Simulation summary

## HCOO on Ru(0001) with 2.9 preadsorbed CH2CHCH2 per nm², slab cell with a surface area of 1.02 nm²
RPBE//rev-vdW-DF2 results
remark: the same calculation in rev-vdW-DF2 missed its lab check on clean surfaces
formation energy w.r.t. H2O(g) + CH4(g) + H2(g): 1.56 eV
ΔE_ads relative to the clean surface (positive = weaker adsorption): -0.01 eV

## amorphous Ga-Zn oxide (Ga:Zn = 1:1), O atom (bonded to 1 Ga and 2 Zn; 3.11 Å from the defect) at an O vacancy holding one H (charge +1; as H on metal; the missing O was bonded to 1 Ga and 2 Zn; nearest metals Ga at 1.7 Å, Zn at 2.0 Å, Zn at 2.2 Å, Zn at 2.9 Å and Zn at 3.8 Å)
DFT-r2SCAN results
remark: not checked against measurements; a learned potential made the glass; without the cell's charged background, about 0.2 eV higher per unit of positive charge; with the core hole its sign may differ
initial-state O 1s core-level shift (CLS) from the mean O binding energy in the defect-free film: -0.46 eV
initial-state oxygen 1s core-electron binding energy minus that of the same atom without the defect: 0.29 eV

## pristine monoclinic HfO2(-111), one impact of a neutral 50 eV Ar atom, incidence at 55° to the normal, projectile path 1.49 Å from O 0.6 Å under the surface top and 0.70 Å from Hf 0.9 Å under the surface top, 0 K slab
r2SCAN+rVV10 on r2SCAN geometries results
remark: not checked against measurements; one trajectory, not a mean
reaction energy for initial slab + free projectile → relaxed slab + outgoing species at rest: 2.50 eV

## Tm-doped monoclinic Hf0.5Zr0.5O2 (P21/c) with Tm on 6.25% of cation sites and charge-compensating vacancies on 1.56% of O sites, fully relaxed, single Hf15Zr15Tm2O63 SQS
HSE06 on r2SCAN+rVV10 geometries results
remark: not checked against measurements; 4f levels left out
HOMO offset relative to the polar orthorhombic Pca2_1 phase, with levels aligned at the anions: 0.04 eV
conduction-band-minimum shift from the polar Pca21 phase's value, anion-aligned: 0.34 eV

## V_O defect in the interface region of a-Y2O3 on a-SiO2, interface 1, depth 3.0 Å into a-SiO2, 2 silicon neighbors
TASK results
remark: one site in one model; a nearby site is lower; a lower state of another sort isn't counted; includes a wider rearrangement of the stack; not converged with the cell's size; the same calculation in HSE06 missed its lab check
thermodynamic transition level ε(+2/0) relative to the valence band maximum of amorphous Y2O3: 1.54 eV

## WSSe/WSSe bilayer whose lower layer has its Se side up and upper layer its Se side down (S-W-Se then Se-W-S from the bottom), sliding from AbA BcB to AbA CaC, under a normal load of 2 GPa, stacking sequence read from the bottom, uppercase = anion
optB86b-vdW results
remark: the same calculation in r2SCAN+rVV10 missed its lab check; sensitive to the choice of valence shells
shear soliton width (Frenkel-Kontorova model): 3.26 nm

## OH-terminated α-cristobalite SiO2(101), 4.9 single SiOH/nm², reaction O-H* + CoCl2(tmeda) → O-CoCl(tmeda)* + HCl (first ligand exchange; tmeda = tetramethylethylenediamine), in-plane supercell area 1.63 nm²
transition-state theory on HSE06-D3(BJ)//r2SCAN+rVV10 results
remark: r2SCAN+rVV10 missed its lab check on barriers; the products lie above the transition state; the saddle may be that of another motion
lg(k/s⁻¹), adsorbed state → TS, at 100 °C: -1.5
lg(k/s⁻¹), adsorbed state → TS, at 200 °C: 1.4
lg(k/s⁻¹), adsorbed state → TS, at 300 °C: 3.3
lg(k/s⁻¹), adsorbed state → TS, at 400 °C: 4.7

## indium(III) phosphide, complex of a C substitutional on P and antisite P on the In sublattice, charge 0, spin 1/2, about Cs symmetry, nucleus: C with 1 P at 1.79 Å and 3 In at 2.32 to 2.35 Å, part of the defect, 3.82 Å from the atom with the most spin
DD-PBE0 on HSE06 geometries results
isotropic ¹³C hyperfine coupling constant: 66.8 MHz
¹³C anisotropic hyperfine parameter b (A∥ = a + 2b): 4.53 MHz
∫(ρ↑ − ρ↓) dV over the atom's Voronoi cell: 0.053 electrons

## wet-etch step in which HF in water breaks the Si–Si bond of the SiH3-SiH3 model of silicon, with 4 extra explicit water molecules and 1 M etchant, via an associative route
ωB97M-V/SMD//B3LYP-D4 results
remark: this method missed its lab check
relative electronic energy of the pre-reactive complex (separated reactants set to zero): -16.6 kJ mol⁻¹
TS1 electronic energy relative to infinitely separated reactants (Si-F bond forming, 2 H transfers): 32.9 kJ mol⁻¹
E_elec rel. to isolated reactants (INT, adduct): 23.2 kJ mol⁻¹
electronic energy of the post-reactive complex measured from the reactants at infinite separation: -109.5 kJ mol⁻¹

## SiCl3CH3 adsorbed on Co/Si-terminated CoSi2(110)
RPBE//rev-vdW-DF2 results
remark: the same calculation in rev-vdW-DF2 missed its lab check
E_ads (negative if bound): 0.26 eV
formation energy (gas-phase reference states: CH4, SiH4, HCl, H2): -1.70 eV

## Ir atom inserted into amorphous Na2Si2O5, Fermi energy at midgap
HSE06 on r2SCAN geometries results
remark: not checked against measurements; a learned potential made the glass
ground-state charge state: 2 e

## InAlP2 (P-4m2) with 6.25% of the P sites occupied by C (1.4×10²¹ cm⁻³), long-range-ordered alloy, regularly spaced neutral dopants, constrained to the pristine r2SCAN cell, no SO coupling
TASK on r2SCAN geometries results
remark: the same calculation in HSE06 missed its lab check; the band edge that is followed isn't the host's outermost in this method
computed band gap change of the undoped host at the same hole concentration in a jellium background: 0.064 eV

## amorphous Ga-Zn-O with Ga:Zn = 1:5, Ga atom (bonded to 4 O; 3.29 Å from the defect) at an O vacancy holding two H (charge 0; as two H on metals; the missing O was bonded to 4 Zn; nearest metals Zn at 2.0 Å, Zn at 2.1 Å, Zn at 2.4 Å, Zn at 2.8 Å and Zn at 2.9 Å)
LAK on r2SCAN geometries results
remark: such values missed their lab check; a learned potential made the glass; includes a lasting rearrangement of the glass
quadrupole interaction constant C_Q of the ⁷¹Ga nucleus: -17.7 MHz

## a single Au adatom at an A step (with a square microfacet) of Pt(111)
transition-state theory on RPBE with PBEsol's prefactor results
remark: the same calculation in r2SCAN+rVV10 missed its lab check on barriers; only a scale, as the barrier is under 3 kT
single-path rate of adatom descent at the step via the hopping mechanism at 400 °C: 9.5e+10 s⁻¹

## adsorbed NH2 on Rh(211) (cyclopentadienyl precoverage 1.7 nm⁻²), slab cell with a surface area of 1.78 nm²
RPBE//rev-vdW-DF2 results
remark: the same calculation in rev-vdW-DF2 missed its lab check on clean surfaces; the search may have missed a lower arrangement of the layer
reaction energy of formation from gaseous NH3 and gaseous H2: -0.43 eV

## Zn2SnO4 (P4122) with Sb on 25% of the Sn sites (3.1×10²¹ cm⁻³), periodic array of neutral dopants, at the undoped r2SCAN lattice, no spin-orbit coupling
LAK on r2SCAN geometries results
remark: not checked against measurements
no. of mobile electrons per dopant atom: 1